DFT results

rVV10 run on RbSbH6 (space group Pmmm), at 2.5 GPa finished: volume = 14.0 Å³/atom